Simulation summary

Within rev-vdW-DF2, SiH3CH3 on MnP-type RhSi(011) (axes b < a < c), Si termination, precovered with 20.2 Rh per nm² (1.58 nm² of surface per periodic cell) (remark: it may split as it lands) is found to have a shortest bond from adsorbate Si to surface Rh of 2.24 Å, a shortest bond from adsorbate H to surface Rh of 1.71 Å, a C-H bond length within the adsorbate of 1.10 Å, a C-Si bond length within the adsorbate of 1.86 Å and a longest Si-H bond length within the adsorbate of 1.74 Å.